DFT results

When an individual cobalt atom adsorbed on the (110) surface of molybdenum under an equibiaxial compressive strain of 3% is calculated with PBEsol (remark: not checked against measurements; functionals disagree on its spin), the surface migration energy by the hopping mechanism, easiest direction is 0.559 eV.

We ran PBEsol on Mo substituting for Cu at the Σ5 (210)[001] symmetric tilt grain boundary in fcc Cu (one Mo atom per 0.14 nm² of boundary, pulled along its normal at 0 K with the lateral lattice held, 30-site bicrystal 3.6 Å across at its narrowest with boundaries 12 Å apart) (remark: not checked against measurements; too small to tell from the scatter between runs) and found that its change in ideal tensile strength relative to the clean grain boundary is 8.0 %.

We ran LAK on r2SCAN geometries on an O atom (bonded to 1 In, 2 Ga and 1 Zn; to 1 In and 2 Ga without the defect; 3.69 Å from the defect) at interstitial H (charge -1; as a hydroxyl; nearest metals Ga at 2.5 Å, In at 2.7 Å, In at 2.8 Å, In at 3.0 Å and Ga at 3.0 Å) in amorphous In-Ga-Zn oxide (In:Ga:Zn = 2:3:1) (remark: such values missed their lab check; a learned potential made the glass; it may ionize in a larger cell; metals trap two of the electrons, and in HSE06 such forms are almost never as stable as charge +1) and found that its C_Q (e²qQ/h) of ¹⁷O is 1.97 MHz.

We ran rev-vdW-DF2 on r2SCAN+rVV10 geometries on an isolated H atom on suspended monolayer h-BN with one N monovacancy (relaxed defect not equivalent on both faces, the upper face chosen by convention) (remark: barely checked against measurements) and found that its energy required to remove the atom from its most stable site to the free-atom state is 4.10 eV, its formation energy at the deepest site with ½ H₂ as reference is -1.68 eV and its energy relative to an adatom on the pristine sheet, at its deepest site is -4.03 eV.

We ran HISS on the iron interstitial (Feᵢ) in monoclinic HfO₂ (space group P2₁/c) (spin magnetic moments of 3 and 2 μB in charge states +1 and 0, respectively) and found that its mass-weighted structural difference ΔQ = (Σ mi ΔR_i²)^½ between charge states +1 and 0 is 8.59 amu^½ Å and its maximum atomic displacement between charge states +1 and 0 is 1.05 Å.

When α-Ga2O3 (R-3c) with W on 3.12% of the Ga sites (1.3×10²¹ cm⁻³) (periodic array of neutral dopants, at the undoped r2SCAN lattice, site symmetry 3, no spin-orbit coupling) is calculated with LAK on r2SCAN geometries (remark: not checked against measurements; one dopant per cell can't show mixed charge states), the no. of free carriers per dopant (host conduction or valence band) is 0.00.

We ran ωB97X-D3(BJ) on the gas-phase reaction MoCp2 + SiH3NHSiH3 → MoH(N(SiH3)2)Cp2 (second reactant: a molecular model of an imide bridge; surface modeled: silicon nitride) and found that its internuclear distance R(H-N) of the ruptured bond in the reaction product is 2.43 Å, its MBO of the broken H–N bond in the product is 0.00, its r(Mo–H) for the bond formed in the product is 1.66 Å, its product Mayer bond order for the newly created Mo–H bond is 0.80, its r(Mo–N) for the bond formed in the product is 2.13 Å and its product Mayer bond order for the newly created Mo–N bond is 0.67.

When a Ga atom (bonded to 4 O at 1.81 to 1.88 Å) (the 2nd highest in coupling of 3 such) in amorphous InGaZnO4 (cooled at 3 K/ps) (defect-free, quenched sample 6) is calculated with r2SCAN with semicore states (remark: such values missed their lab check; a learned potential made the glass), the ⁷¹Ga quadrupole coupling constant (C_Q) is -12.5 MHz.

We ran r2SCAN molecular dynamics on one impact of a neutral 25 eV Kr atom on p(2×2)-reconstructed clean Si(100) with buckled dimers (0° off normal, aimed 0.1 Å from the uppermost Si, initial line of flight 0.10 Å from top Si and 1.82 Å from Si at depth 1.4 Å, T_sub = 0 K, at the time step with the largest force on the projectile) (remark: one trajectory, not a mean) and found that its instantaneous force on the projectile is 18.7 eV/Å, its nearest-neighbour projectile–Si separation dNN is 1.80 Å, its depth of the projectile relative to the highest host atom (positive below, negative above) is -1.32 Å and its projectile KE is 13.31 eV.

When cubic ZnS (F-43m) with Al on 3.12% of the Zn sites (8.0×10²⁰ cm⁻³) (periodic array of neutral dopants, at the undoped r2SCAN lattice, no spin-orbit coupling) is calculated with r2SCAN (remark: not checked against measurements), the computed band gap Eg of the undoped host is 2.704 eV.

When interstitial F next to interstitial H in CaF2 (space group Fm-3m) (charge 0, C3v symmetry, local vibrational mode: the 4th highest of 4, mostly of atoms other than the defect's H and F) is calculated with r2SCAN (remark: may lie within the host's longitudinal optical band), the mode KE fraction on one Ca (2.44 Å from defect H) is 0.03 and the mode kinetic energy fraction on the defect F is 0.03.

When magnesium on the gallium site near the interface of a-SiO₂ on a-InGaZnO₄ (2.7 angstroms inside the InGaZnO₄ (amorphous) from interface 1) is calculated with HISS (remark: one site in one model; a metastable level in HSE06; the same calculation in HSE06 missed its lab check), the thermodynamic charge-state transition energy (0/-1) measured from the valence band top of amorphous InGaZnO₄ is 1.39 eV.

We ran r2SCAN on Mg at an W site in a-Ru₄₆W₂₈N₂₆ (averaged over sites) (remark: not checked against measurements; a learned potential made the glass; only 2 sites gave a value) and found that its formation energy of the substitutional atom, bulk Mg and W references is -0.19 eV.

When a complex of silicon-site germanium and oxygen-site sulfur (Ge_Si–S_O) in α-quartz SiO₂ (space group P3₂21) (charge -1, spin 1/2, about C1 symmetry, nucleus: Ge with 3 O at 1.81 to 1.84 Å and 1 S at 2.39 Å, part of the defect and with the most spin) is calculated with r2SCAN on HSE06 geometries (remark: a lower, rearranged state exists; the isotropic part lacks core polarization), the isotropic hyperfine coupling A_iso of the ⁷³Ge nucleus is -711 MHz and the ⁷³Ge dipolar hyperfine constant T (A∥ = a_iso + 2T) is -11.2 MHz.

When an O atom (bonded to 3 In and 1 Zn; 2.78 Å from the defect) at an O vacancy (charge +2; the missing O was bonded to 2 In and 2 Zn; nearest metals Zn at 2.1 Å, In at 2.4 Å, Zn at 2.5 Å, In at 2.7 Å and In at 3.2 Å) in amorphous indium zinc oxide with an atomic In:Zn ratio of 2:1 is calculated with HSE06 on r2SCAN geometries (remark: such values missed their lab check; a learned potential made the glass; the sign means little, as η is near 1), the C_Q (e²qQ/h) of ¹⁷O is 2.27 MHz.

When cyclo[CH2CH2CH2CH2CH2CH2CH2CH2] adsorbed on Al/Cu-terminated θ-CuAl2(101) is calculated with r2SCAN+rVV10//rev-vdW-DF2 (remark: the same calculation in rev-vdW-DF2 missed its lab check), the adsorption energy E_ads (negative = bound) is -0.50 eV and the reaction energy of formation from gaseous CH₄ and gaseous H₂ is 5.68 eV.

When polar Pca2₁ Hf₀.₅Zr₀.₅O₂ with cation-site fractions of 6.25% Ba and 6.25% W (stress-free, one SQS (Hf₁₄Zr₁₄Ba₂W₂O₆₄), homogeneous switching, polar layers become spacers and spacers become polar) is calculated with r2SCAN (remark: not checked against measurements; the band's highest image may be no saddle), the transition-state energy for polarization switching, relative to the initial polar state is 16.3 meV per formula unit.

When a complex of aluminum-site titanium and the hydrogen interstitial (Ti_Al–Hᵢ) in wurtzite AlN (total magnetization (μB): 0 for q = +2, 1 for q = +1, metastable minimum for q = +1) is calculated with r2SCAN (remark: one charge is never the lowest (negative U); the pair isn't bound at some charges), the mass-weighted structural difference ΔQ = (Σ mi ΔR_i²)^½ between charge states +2 and +1 is 1.13 amu^½ Å and the maximum atomic displacement between charge states +2 and +1 is 0.11 Å.

When the reaction Si-O + CH3OH → Si-OCH3 + H-O of one molecule with one Si-O bond in Si₃₂P₄O₇₄ supercell representing PSG with Si/P = 8 (representative scissile bond of 1.61 Å, attacked Si center 4-fold coordinated by O, departing O 2-fold by Si with a bond angle of 162°) is calculated with r2SCAN on r2SCAN+rVV10 geometries (remark: the same calculation in r2SCAN+rVV10 missed its lab check on reaction energies; the glass is a bond-switching model), the reaction energy relative to the gas-phase molecule and the pristine glass (negative = exothermic) is 0.97 eV.

We ran HSE06 on r2SCAN geometries on InAs (space group F-43m) ([111] tensile test at a constant confining pressure of 4 GPa, other stresses relaxed, stress and strain measured from the hydrostatically compressed state) (remark: on a coarse k-mesh that may miss the band edges) and found that its band-gap energy at the highest point of the r2SCAN stress–strain curve is 0.00 eV.

When diffusion of interstitial silver in HfB₂ (space group P6/mmm) is calculated with r2SCAN (remark: not checked against measurements), the ΔE (true interstitial − most stable form, on a host atom's site) is 3.79 eV.

We ran r2SCAN on a Ga atom (bonded to 6 O; 3.66 Å from the defect) at an O vacancy holding one H (charge -1; as H on metal; the missing O was bonded to 3 Ga; nearest metals Ga at 1.5 Å, Ga at 1.5 Å, Ga at 1.8 Å, Ga at 3.3 Å and Ga at 3.5 Å) in amorphous gallium zinc oxide with an atomic Ga:Zn ratio of 5:1 (remark: such values missed their lab check; a learned potential made the glass; metals trap two of the electrons) and found that its ⁷¹Ga quadrupole coupling constant (C_Q) is 26.1 MHz and its asymmetry parameter of the nuclear quadrupole interaction is 0.25.

When the gas-phase abstraction pathway from Al(CH₃)₃ + NH₂ to Al(CH₂)(CH₃)₂ + NH₃ is calculated with transition-state theory with Eckart tunneling on PBE0-D3(BJ)//ωB97X-D3(BJ) (remark: overstated, as the saddle lies below the reactants), the log10 k at 100 °C (high-pressure limit, k in cm³ molecule⁻¹ s⁻¹) is -9.2, the log10 k at 200 °C (high-pressure limit, k in cm³ molecule⁻¹ s⁻¹) is -9.4, the log10 k at 300 °C (high-pressure limit, k in cm³ molecule⁻¹ s⁻¹) is -9.7 and the log10 k at 400 °C (high-pressure limit, k in cm³ molecule⁻¹ s⁻¹) is -10.1.

When an In atom (bonded to 5 O; 2.62 Å from the defect) at an O vacancy (charge 0; the missing O was bonded to 2 In and 2 Zn; nearest metals In at 1.4 Å, Zn at 1.7 Å, In at 2.6 Å, Zn at 2.7 Å and Zn at 3.0 Å) in amorphous indium zinc oxide with an atomic In:Zn ratio of 1:1 is calculated with LAK on r2SCAN geometries (remark: such values missed their lab check, which had only other elements; a learned potential made the glass; it may ionize in a larger cell), the indium-115 quadrupolar coupling C_Q is -158 MHz.